Calculated properties

## reconstructed clean β-Si₃N₄(0001) surface after replacement of 0.7 N atoms per nm² with 3 F each, cell area 1.50 nm²
r²SCAN+rVV10 results
remark: a rebuilt layer, which a real surface needn't reach; from a provisional projection
ICOHP_avg,before of retained Si–N back bonds for surface Si that ends up bonded to 1 added F: -7.76 eV
average Si-N back-bond ICOHP after surface modification (unbroken bonds, surface Si with 1 added F): -8.07 eV

## substitutional V on the Ru site in amorphous Ru₅₀Ta₅₀, avg. over sites
r2SCAN meta-GGA results
remark: not checked against measurements; a learned potential made the glass; only 1 site gave a value; sites were chosen for an easy hop of the host's atom
vacancy binding energy, E_b, with a neighbouring Ru vacancy (positive if attractive): -0.29 eV
barrier to jump into a neighbouring Ru vacancy: 0.93 eV

## InP(100)-(2×2), ending in P dimers with one H each, etch step *PH + HI(g) → I (on 1 P) + *PH-H (HI splitting its H-I bond), 1.39 nm² cell
r²SCAN+rVV10 results
bond length of the newly formed P–H bond in the product state: 1.42 Å

## bare TiN(100), reaction [C2H3O2]* + Mo(cht)(CO)3 → [C2H3O2]Mo(cht)(CO)2* + CO (Mo(cht)(CO)3 = tricarbonyl(cycloheptatriene)molybdenum) at a full inhibitor layer of acetic acid (bound by AcOH → C2H3O2* + ½ H2; 5.6 per nm²), less one molecule per cell,, 1.78 nm² cell
r²SCAN+rVV10 results
remark: a spectator ligand has slipped on or left its metal; an unconfirmed saddle
Bader charge of the reacting O atom at the transition state: -1.27 e
Bader charge of the reacting Mo atom at the transition state: 1.47 e
Bader charge of the reacting C atom at the transition state: 1.19 e

## intermetallic KAu₄In₆ [P6̄m2, hexagonal], r2SCAN-relaxed structure
r²SCAN + spin-orbit coupling + Boltzmann transport with a constant mean free path results
remark: not checked against measurements
orbital contribution to the transverse MR ratio (3-axis avg., B·λ = 100 T·nm): 4.1 %
orbital contribution to the transverse MR ratio (3-axis avg., B·λ = 1000 T·nm): 82 %
longitudinal orbital MR ratio [ρ(B) − ρ(0)]/ρ(0) at Bℓ = 100 T nm, three-axis mean: 1.7 %
longitudinal orbital MR ratio [ρ(B) − ρ(0)]/ρ(0) at Bℓ = 1000 T nm, three-axis mean: 25 %

## non-crystalline In–Ga–Zn oxide with [In]:[Ga]:[Zn] = 10:1:1, O atom (bonded to 2 In and 1 Ga; 2.80 Å from the defect) at interstitial H (charge -1; as H on metal; nearest metals In at 1.9 Å, In at 2.3 Å, In at 2.9 Å, Ga at 3.1 Å and Ga at 3.4 Å)
r2SCAN meta-GGA results
remark: not checked against measurements; a learned potential made the glass; usually not the lowest form at this charge; without the cell's charged background, about 0.2 eV higher per unit of positive charge; with the core hole its sign may differ
initial-state O 1s binding energy relative to the average for oxygen in the defect-free film: -0.21 eV
initial-state O 1s core-level shift (CLS) from the same atom's binding energy in the pristine structure: -0.11 eV

## NbIrSi [Pnma], r2SCAN structure, axes b < a < c
r²SCAN + Boltzmann transport with a constant mean free path results
remark: this method missed its lab check; the bands' parts of the mean Hall coefficient nearly cancel, so unequal scattering could change even its sign
apparent charge-carrier density from the modulus of the mean Hall constant at 295 K: 1.88 ×10²² cm⁻³
Hall mobility at 295 K normalized to a 1 nm mean free path: 0.710 cm2/V·s

## cubic Sc₂O₃ [Ia3̄, cubic], As substitutional on O (As_O)
G0W0 from r²SCAN + r²SCAN relaxation energies results
remark: an unsure finite-size correction; the host's gap may be too narrow; not converged with the cell's size; not checked against measurements
(5+/4+) transition level above the valence band: 1.96 eV
(4+/3+) transition level above the valence band: 2.09 eV

## hydrogen interstitial close to the amorphous Al₂O₃/amorphous In₃GaZn₂O₈ interface, depth of 3.3 Å in amorphous In₃GaZn₂O₈ from interface 2, 1 O neighbor(s) in charge state +1, 1 In and 1 Zn neighbor(s) in charge state -1
TASK results
remark: one site in one model; the glass itself may hold the carrier; the same calculation in HSE06 missed its lab check
(+1/-1) charge transition level above the a-In₃GaZn₂O₈ VBM: 1.99 eV

## lone Ir atom adsorbed on Cu(111) with both in-plane lattice constants expanded by 3%
RPBE results
remark: not checked against measurements; functionals disagree on its spin
hopping diffusion barrier E_hop along the lowest-barrier direction: 0.081 eV

## gas-phase dissociative electron attachment e⁻ + HfCl3(NEtMe) → HfCl2(NEtMe)⁻ + Cl
PBE0-D3(BJ)//ωB97X-D3(BJ) results
remark: not checked against measurements
thermochemical threshold E_th(0 K): 4.57 eV

## wurtzite GaN with 16.7% Sc on the cation sublattice, (0001) film, in-plane biaxial strain +3%, a single quasi-random Ga₄₀Sc₈N₄₈ configuration
r²SCAN+rVV10 results
CN_eff(Ga): 4.0
average bond length of Ga: 1.978 Å
CN_eff(Sc): 4.0
average bond length of Sc: 2.100 Å
CN_eff(N): 3.9
average bond length of N: 1.993 Å

## hydroxylated (1̄11) surface of monoclinic HfO₂ with 2.3 terminal and 2.3 bridging OH groups per nm², Cl atom (bonded to Si, and to Hf of the surface; one of 3 alike) of intact adsorbed Si2Cl6, adsorption density 0.76 nm⁻²
r²SCAN ΔSCF on r²SCAN+rVV10 geometries results
remark: its lab check passed, but had no case like this; partly dissociated, with a bond stretched by over 18%; at best metastable, as a reacted form is lower
Cl 2p3/2 core-electron binding energy (CEBE) from the adsorbate-free substrate's vacuum level on a scale anchored to one measured line: 203.58 eV

## C₂H₄(a) → 2 CH₂(a) over Ru(101̄1)
r²SCAN+rVV10//rev-vdW-DF2 results
remark: not checked against measurements
reaction energy with each species adsorbed separately: -0.40 eV

## step in which adsorbed Al(CH₃)₂ and adsorbed TiI₄ react to give adsorbed Al(CH₃)₂I and adsorbed TiI₃ on Al-terminated Al₃Ti(110)
rev-vdW-DF2 results
remark: this method missed its lab check; the saddle is only one stage's, and another may be higher; DFT didn't follow the whole path; further bonds break past the saddle
activation energy E_a (reference: reactants adsorbed separately): 0.20 eV

## vacancy-compensated Yb-doped Pca2₁ ZrO₂, Yb on 6.25% of cation sites and vacancies on 1.56% of O sites, fully relaxed at zero stress, one Zr₃₀Yb₂O₆₃ special quasirandom structure, uniform switching path that exchanges the polar and spacer layers
DFT-LDA results
remark: the same calculation in r2SCAN+rVV10 missed its lab check; real films switch at far lower fields
intrinsic coercive field for forward switching, from the steepest slope of the energy path: 9.3 MV/cm
backward intrinsic coercive field (maximum-slope estimate from the switching path): 7.9 MV/cm